{"compound": "gas-phase formation of Ta(CH3S)(CH3)3Cl and HCl from Ta(CH3)3Cl2 and CH3SH by protonolysis", "method": "r2SCAN-D4//ωB97X-D3(BJ)", "remark": "the same calculation in ωB97M-V missed its lab check on activation energies", "activation enthalpy ΔH‡ at 298 K for the singlet pathway from isolated reactants [kJ mol⁻¹]": 65.4}
{"compound": "Dy2O3", "space_group": "Ia-3", "system": "interstitial Cl", "method": "r2SCAN", "remark": "this charge state isn't settled", "nearest-neighbor Cl-O distance (charge state +3) [Å]": 1.67}
{"compound": "a-InGaZnO4", "system": "one Ne atom, at one cell's bottleneck, in a ring of 1 Ga, 1 In, 2 Zn and 4 O atoms, centred 1.48 Å from the nearest atom of the undisturbed glass, closest contact Ne to O 2.21 Å", "method": "r2SCAN+rVV10", "remark": "a learned potential made the glass; bonds of the glass change", "diffusion jump length λ [Å]": 3.0, "maximum host-atom displacement between the endpoints of the migration step [Å]": 0.4, "single-hop migration barrier from the shallower site (coarser settings) [eV]": 0.70, "single-hop migration barrier from the deeper site (coarser settings) [eV]": 0.94}
{"compound": "BN (boron nitride)", "system": "struck B lattice atom, h-BN structure, bonded to 3 N, 192-atom cell, 0 K, r2SCAN+rVV10 lattice parameters, PKA direction [0.37 -1 0.63 0.62] in four-index notation, 58° off-bond, 0.6 Å impact parameter on the N atom 4.1 Å ahead, individual trajectory, recoil energy 39.1 eV", "method": "r2SCAN molecular dynamics", "potential energy relative to the perfect crystal at 2.13 fs [eV]": 3.64, "potential energy relative to the perfect crystal at 2.99 fs [eV]": 5.69, "potential energy relative to the perfect crystal at 4.8 fs [eV]": 9.14, "potential energy relative to the perfect crystal at 6.71 fs [eV]": 12.33, "potential energy relative to the perfect crystal at 10.36 fs [eV]": 16.70, "potential energy relative to the perfect crystal at 14.99 fs [eV]": 24.25}
{"compound": "Ga on Al's site near the interface of Al2O3 on GaN(0001)", "system": "3.1 Å into the amorphous Al2O3 from interface 2, the N face, (000-1), of GaN against Al2O3, at a site bonded to 4 O, Fermi level at the VBM of GaN, against α-Ga and fcc Al", "method": "HSE06", "remark": "one site in one model; a hybrid's energy for a metal is a doubtful reference; not checked against measurements", "ΔEf, charge state 0 [eV]": 3.17}
{"compound": "Cl-terminated Si0.5Ge0.5(100)-(2×1) (one Cl per dimer atom)", "system": "one impact of a neutral 25 eV Ne atom, normal incidence, aimed 0.1 Å from the highest Si atom, on a line passing 0.64 Å from an Cl 1.9 Å above the top and 0.10 Å from an Si at the top, slab at 0 K, depths below the host's highest atom, negative above it", "method": "r2SCAN molecular dynamics", "remark": "one trajectory, not a mean", "net potential-energy increase ΔEp after 29.4 fs [eV]": 2.07, "net potential-energy increase ΔEp after 38.6 fs [eV]": 6.75, "net potential-energy increase ΔEp after 64.1 fs [eV]": 7.93, "net potential-energy increase ΔEp after 87.1 fs [eV]": 9.90, "net potential-energy increase ΔEp after 99 fs [eV]": 9.78, "net potential-energy increase ΔEp after 122.6 fs [eV]": 15.44}
{"compound": "HCOOH* dissociation to HCOO* + H* on CH2CHCH2/Ir(111) with 2.9 CH2CHCH2 species/nm²", "system": "surface cell area 1.03 nm²", "method": "rev-vdW-DF2", "remark": "this method missed its lab check on clean surfaces' barriers; any barrier to entering the layer is left out", "transition-state energy relative to the gas-phase reactant [eV]": -0.51}
{"compound": "decomposition of surface-bound SiH2I2 to surface-bound SiHI2 and H on Si-terminated MnP-type RhSi(011) (b < a < c) bearing a Cl precoverage of 8.8 per nm²", "system": "surface cell area 1.58 nm²", "method": "harmonic transition-state theory on rev-vdW-DF2", "remark": "this method missed its lab check on clean surfaces' barriers; no saddle, and the path may rise further", "200 °C forward rate constant, log10(k/s⁻¹)": 7.9, "300 °C forward rate constant, log10(k/s⁻¹)": 8.8, "400 °C forward rate constant, log10(k/s⁻¹)": 9.5, "lg(k_rev/s⁻¹) at 300 °C, site-normalised, unit coverages": 0.5}
{"compound": "Ti (titanium)", "space_group": "No. 194", "system": "vacancy-trapped sulfur", "method": "r2SCAN+rVV10 on rescaled r2SCAN geometries", "remark": "not checked against measurements", "common logarithm of the vacancy content per matrix atom that puts half of the S in S–vacancy complexes at 100 °C": -22.8, "common logarithm of the vacancy content per matrix atom that puts half of the S in S–vacancy complexes at 400 °C": -13.2, "common logarithm of the vacancy content per matrix atom that puts half of the S in S–vacancy complexes at 800 °C": -8.7}
{"compound": "unsupported 6-cation-layer ZrO2 (-111) slab cleaved from the monoclinic P21/c phase", "system": "2 Zr of the outermost cation layer replaced by Sm, with 1 O vacancy, per 44 Å² cell, no adsorbates", "method": "one-shot HSE06 on r2SCAN+rVV10 orbitals and geometries", "remark": "not checked against measurements; the k-mesh can miss a band edge; 4f levels left out", "vacuum level on the side nearer the dopants minus the valence band edge energy [eV]": 6.43, "IE (face away from the dopants) [eV]": 7.60, "EEA at the dopant-side face [eV]": 1.40, "electron affinity of the far surface [eV]": 2.58, "theoretical energy band gap (counting any surface states) [eV]": 5.02}
{"compound": "NH2/H-terminated AlN(10-10) (one NH2 on each surface Al, one H on each surface N)", "system": "band of the wag of NH2 bonded to Al (mixed with the rock of NH2 bonded to Al; the higher in wavenumber of 2 such; 3 modes per cell) at the reacting site after the step N-H* + MoO2Cl2 → N-MoO2Cl* + HCl, cell area 0.9 nm²", "method": "rev-vdW-DF2", "remark": "the product may have lower forms", "mean harmonic wavenumber weighted by IR intensity [cm⁻¹]": 678}
{"compound": "single interstitial La atom in a-Ti38B25N37", "system": "geometry-optimized from the largest cavities, site average", "method": "PBEsol on r2SCAN geometries", "remark": "the same calculation in r2SCAN missed its lab check; a learned potential made the glass; other atoms move most in some hops; single hops understate the barrier to diffusion", "lowest single-hop migration barrier [eV]": 2.02, "solution energy at the transition state of the lowest-barrier hop (bulk La reference) [eV]": 1.54}
{"compound": "galena (lead monosulfide)", "space_group": "No. 225", "system": "Cr_i defect", "method": "r2SCAN+rVV10", "nearest-neighbor Cr-S distance (charge state +3) [Å]": 2.36, "nearest-neighbor Cr-S distance (charge state +2) [Å]": 2.41, "nearest-neighbor Cr-S distance (charge state +1) [Å]": 2.48}
{"compound": "reaction 2 MoOCl4(g) + 3 SiH4(g) → Mo(s) + MoO2Cl2(g) + 3 SiCl2(g) + 6 H2(g)", "method": "optB88-vdW//rev-vdW-DF2", "remark": "this method missed its lab check, putting depositions too far uphill", "reaction energy from total electronic energies [eV]": 0.71, "reaction free energy at 200 °C with each gas at 1 bar [eV]": -2.83, "reaction free energy at 300 °C with each gas at 1 bar [eV]": -3.50, "reaction free energy at 400 °C with each gas at 1 bar [eV]": -4.17}
{"compound": "gas-phase dissociative ionization e⁻ + Si(nPr)(OMe)3 → Si(OMe)3⁺ + nPr + 2 e⁻", "method": "CCSD(T)//ωB97X-D3(BJ)", "remark": "not checked against measurements", "0 K thermochemical threshold energy [eV]": 10.06}
{"compound": "NbAl3 (niobium trialuminide)", "space_group": "No. 139", "system": "Cd_Nb defect", "method": "r2SCAN", "partial charge on cadmium from Bader analysis [e]": -0.62, "μ(Cd) [μB]": 0, "V_rel [Å³]": 7.6, "closest Cd-Al contact [Å]": 2.77}
{"compound": "AlN(000-1) surface with hydrogen adatoms", "system": "neutral Ga atom on Al's site, three out of four top-layer atoms carry H, 1.00 nm² simulation cell", "method": "RPBE//r2SCAN+rVV10", "remark": "r2SCAN+rVV10 missed its lab check", "segregation energy, 6th atomic layer → 2nd atomic layer (negative = favourable) [eV]": -0.08, "E_seg, 6th → 4th layer (negative if favorable) [eV]": -0.01}
{"compound": "β-Si3N4(0001) with 6.0 NH2 and 6.0 NH per nm²", "system": "band of the N-C stretch of CH3 bonded to N (mixed with the C-C stretch of CH3 bonded to C; the lower in wavenumber of 2 such; one mode per cell) at the reacting site before the step N-Hf(NH2)(NEtMe)2* + NH3 → N-Hf(NH2)2(NEtMe)* + HNEtMe (earlier: Hf(NEtMe)4 binds at N-H and loses NEtMe as HNEtMe, then NH3 replaces the grafted group's NEtMe with NH2, releasing HNEtMe), 1.5 nm² cell", "method": "PBEsol", "remark": "such values missed their lab check in r2SCAN+rVV10", "ω_harm [cm⁻¹]": 996}
{"compound": "Ga-Zn-O in the amorphous phase (Ga:Zn at. ratio 2:1)", "system": "O atom (bonded to 2 Ga and 2 Zn; 3.73 Å from the defect) at an O vacancy holding two H (charge 0; as two H on metals; the missing O was bonded to 2 Ga and 1 Zn; nearest metals Ga at 1.7 Å, Ga at 1.9 Å, Zn at 2.0 Å, Zn at 3.0 Å and Ga at 3.1 Å)", "method": "LAK on r2SCAN geometries", "remark": "such values missed their lab check; a learned potential made the glass", "¹⁷O C_Q [MHz]": 2.69}
{"compound": "In-Zn-O in the amorphous phase (In:Zn at. ratio 1:2)", "system": "Zn atom (bonded to 5 O; to 4 O without the defect; 3.90 Å from the defect) at an O vacancy (charge +2; the missing O was bonded to 2 In and 2 Zn; nearest metals In at 2.4 Å, Zn at 2.5 Å, Zn at 2.7 Å, In at 2.8 Å and Zn at 2.9 Å)", "method": "HSE06 on r2SCAN geometries", "remark": "such values missed their lab check; a learned potential made the glass; includes a lasting rearrangement of the glass; the sign means little, as η is near 1", "⁶⁷Zn C_Q [MHz]": -13.5}
{"compound": "amorphous Al2O3 on amorphous InGaZnO4", "system": "added Sn atom (bonded to 6 O at 1.98 to 2.21 Å; 2.7 Å into the amorphous InGaZnO4 from the interface) at Sn on Ga's site with added H (charge +2; 2.0 Å into the amorphous InGaZnO4 from the interface) in a stack", "method": "HSE06", "remark": "one small model of the interface; includes a wider rearrangement of the stack", "IAO partial charge on Sn in the ground state [e]": 1.72}
{"compound": "cubic yttrium sesquioxide", "system": "(V_O + Al_Y) complex, charge -1, spin 1/2, on the Y site with 6 O at a mean 2.28 Å, about C1 symmetry, nucleus: O with 1 Al at 1.80 Å and 3 Y at 2.30 to 2.39 Å, 4.39 Å from the atom with the most spin", "method": "PBEsol on HSE06 geometries", "remark": "the sign means little, as η is near 1", "¹⁷O quadrupole coupling constant [MHz]": -0.78}
{"compound": "the aqueous cleavage of the Si-Si bond of SiF2-Si on an edge of a ten-atom cage cut from silicon and capped with H, as on a (100) face (a cluster model of silicon) by HF2⁻ with NH4⁺", "system": "3 further explicit waters, etchant at 1 mol/L, its parts already together, associative path", "method": "ωB97M-V/SMD//B3LYP-D4", "remark": "this method missed its lab check; no saddle was found, so a constrained structure stands in for it", "electronic energy of transition state 2, where the silicon–silicon bond breaks, relative to infinitely separated reactants [kJ mol⁻¹]": -17.9}
{"compound": "amorphous SiOₓ with x = 1.5 (modelled as Si44O66)", "system": "reaction Si-Si + HCl → Si-Cl + H-Si of one molecule with one Si-Si bond, at one 2.3 Å bond picked for a low transition state, with the attacked Si bonded to 2 O and 2 Si, and the leaving Si to 3 O and 1 Si at angles of 107°, 108° and 116° to the bond, at the transition state", "method": "r2SCAN+rVV10", "remark": "the glass is a bond-switching model; other bonds change too", "partial charge of the attacked silicon from Bader analysis [e]": 1.92, "AIM charge on the departing silicon atom [e]": 2.92, "Bader effective charge of the Cl atom originating from the molecule [e]": -0.56, "atoms-in-molecules (AIM) net charge of the transferred hydrogen [e]": -0.54}
{"compound": "bare Pt(111) surface", "system": "Cl atom (bonded to 3 Pt of the surface) of the adsorbed product of the step BCl3 → BCl2* + Cl*, surface coverage 0.94 nm⁻²", "method": "r2SCAN on r2SCAN+rVV10 geometries", "remark": "the program warned about the relaxation's electronic state; the product may have lower forms", "ground-state Bader charge of Cl [e]": -0.30, "Bader charge on core-ionised Cl, counting the hole's positive charge [e]": 0.03, "adsorbate Bader electron gain in the core-hole state (overstates charge transfer)": 0.68}
{"compound": "In-La-O in the amorphous phase, cation composition In:La = 5:1", "method": "r2SCAN", "remark": "a learned potential made the glass; not checked against measurements", "mean net Bader charge of In [e]": 1.91, "mean net Bader charge of La [e]": 2.17, "mean net Bader charge of O [e]": -1.30}
{"compound": "hydroxylated m-HfO2(-111) slab with 2.3 singly coordinated and 2.3 bridge-bonded OH groups per nm² of surface", "system": "Hf atom (in C6H17HfN3; bonded to 3 N and C, and to 2 O of the surface) of the adsorbed product of the step O-Hf(NMe2)3* + O → O-Hf(NMe2)2(NMeCH2)* + OH (earlier: Hf(NMe2)4 binds at O-H and loses NMe2 as HNMe2), surface coverage 0.76 nm⁻²", "method": "PBEsol ΔSCF on r2SCAN+rVV10 geometries", "remark": "its lab check passed, but had no case like this; the product may have lower forms; less sure for a transition metal in a compound", "EB(Hf 4f7/2) − EB(substrate Hf 4f7/2) [eV]": -0.70}
{"compound": "amorphous In-Ga-Zn oxide (In:Ga:Zn = 3:1:2)", "system": "In atom (bonded to 6 O; 3.44 Å from the defect) at interstitial H (charge +1; as a hydroxyl; nearest metals Ga at 2.3 Å, In at 2.7 Å, In at 2.7 Å, In at 2.9 Å and In at 2.9 Å)", "method": "r2SCAN", "remark": "not checked against measurements; a learned potential made the glass; includes a lasting rearrangement of the glass; without the cell's charged background, about 0.2 eV higher per unit of positive charge; with the core hole its sign may differ", "In 1s BE shift (initial state only) vs. mean In BE of the defect-free film [eV]": 0.01, "change in the atom's initial-state In 1s binding energy on introducing the defect [eV]": 0.06}
{"compound": "solid Ho(C12H19N2)3 (C12H19N2 has SMILES CC(C)N=C(C#CC1CC1)[N-]C(C)C)", "system": "molecular solid, space group P-1, 2 f.u. per primitive cell, ordered approximation to the disordered crystal", "method": "rev-vdW-DF2", "dens. [g/cm^3]": 1.331}
{"compound": "wet-etch reaction in which liquid water breaks the Si-Si bond of silicon modeled as a Si(SiH3)F2-SiH3 cluster", "system": "2 additional explicit water molecules, pure water, associative mechanism", "method": "DLPNO-CCSD(T)/CBS//B3LYP-D4 plus ωB97M-V/SMD solvation", "remark": "this method missed its lab check; the change with temperature is unreliable", "log10 of the Eyring rate constant per bond (s⁻¹) in pure water at 80 °C": -4.4, "log10 of the Eyring rate constant per bond (s⁻¹) in pure water at 160 °C": -2.8}
{"compound": "wurtzite AlN with O on 6.25% of the anion sites and compensating vacancies on 2.08% of the cation sites", "system": "(0001) film at +3% biaxial strain, Al47N45O3 cell, lowest unconstrained path found for polarization reversal in 48 formula units", "method": "PBEsol", "remark": "not checked against measurements", "activation barrier for ferroelectric switching [meV per formula unit]": 67.7}
{"compound": "bare Cu2O (111) substrate", "system": "surface Cu atom (bonded to O, and to O of the adsorbate; 0.6 Å below the adsorbate-free surface's top heavy atom) beside intact adsorbed acetic acid, surface coverage 0.81 nm⁻²", "method": "PBEsol ΔSCF on r2SCAN+rVV10 geometries", "remark": "its lab check passed, but had no case like this; another termination may be more stable; the surface is metastable, as it has a lower form; includes a rearrangement of the slab; less sure for a transition metal in a compound", "EB(Cu 2p3/2) − EB(substrate Cu 2p3/2) [eV]": 0.28}